According to RPBE//r2SCAN+rVV10, the etch step (*Ge)2(*SiH)GeH + HCl(g) → (*Ge)2GeHCl + *SiH2 (HCl breaking the Ge-Si dimer bond) on Si0.5Ge0.5(100)(2×1) with one H per dimer atom (1.22 nm^2 surface supercell) (remark: not checked against measurements; one random arrangement of the alloy) has a reactant adsorption energy before reaction (negative means binding) of 0.09 eV and a reaction energy relative to the separated reactants of -0.27 eV.
According to r2SCAN+rVV10, the reaction SiMe3(NMe2) → SiMe3* + NMe2* (dissociative adsorption) on bare Si(100) with asymmetric dimers in a p(2×2) arrangement (periodic surface cell, 1.18 nm²) (remark: not checked against measurements) has a reactant adsorption energy (negative if bound) of -1.70 eV and a reaction energy from separated reactants to product of -2.53 eV.
According to HSE06-D3(BJ)//r2SCAN+rVV10, the etch step (*O)SiF3 + H2(g) → *OH + SiHF3(g) (H2 breaking the last Si-O back bond; once the site has reacted with 1 HF) on α-quartz SiO2(0001) with a geminal silanol density of 9.7 nm⁻² (supercell cross-section 1.44 nm²) (remark: not checked against measurements) has an E_ads of the reactant (negative if bound) of -0.10 eV, a net energy change from isolated reactants to isolated products of 0.93 eV, a reaction energy before product desorption (relative to isolated reactants) of 0.53 eV and a desorption energy E_des of the volatile product of 0.40 eV.
According to ωB97M-V//r2SCAN+rVV10, the reaction SiH3(g) + H* → SiH4(g) (abstraction by a radical) at a surface Si atom on H-covered (11-20) surface of 4H-SiC (periodic surface cell, 1.07 nm²) (remark: not checked against measurements) has a reactant adsorption energy (negative if bound) of -0.20 eV, an E(separated products) − E(separated reactants) of -0.02 eV, an energy of the adsorbed products relative to the separated reactants, before desorption of -0.25 eV and an energy of desorption of the gaseous product of 0.22 eV.
According to HSE06-D3(BJ)//r2SCAN+rVV10 with a ωB97M-V cluster correction, the etch step (*Ge)GeF3 + HF(g) → *GeH + GeF4(g) (HF breaking the last Ge-Ge back bond; once the site has reacted with 2 HF) on Ge(111), with one H on each top Ge atom (1.25 nm² cell) (remark: not checked against measurements) has an E_ads of the reactant (negative if bound) of -0.37 eV.
At the rev-vdW-DF2//r2SCAN+rVV10 level, the etch step CHF3(g) → CHF2 (on 1 O and 1 Ti) + F (on 1 Ti) (CHF3 breaking its C-F bond) on unmodified anatase TiO2(101) (1.16 nm^2 surface supercell) (remark: not checked against measurements) shows a reactant adsorption energy before reaction (negative means binding) of -0.37 eV and a reaction energy relative to the separated reactants of -1.11 eV.
At the ωB97M-V//r2SCAN+rVV10 level, the etch step *Al + *OH + HCl(g) → *Al-Cl + H2O(g) (HCl turning OH into H2O) on amorphous Al2O3 with 7.2 OH per nm² (1.11 nm² cell) (remark: not checked against measurements; one patch of a glass that a learned potential made; other bonds change too; the surface is metastable, as it has a lower form) shows a reactant adsorption energy before reaction (negative means binding) of -0.44 eV.
At the rev-vdW-DF2//r2SCAN+rVV10 level, the ligand transfer O* + Hhfac → O-H* + hfac*, which hands hfac to a top Hf atom (originally bonded to 6 O) on clean (-111) facet of m-HfO2 (1.31 nm^2 surface supercell) (remark: not checked against measurements) shows a reactant adsorption energy before reaction (negative means binding) of -0.94 eV, a reaction energy relative to the separated reactants of -2.00 eV and a reaction energy (from the separated reactants to the product, in the surface's lowest form found) of -2.62 eV.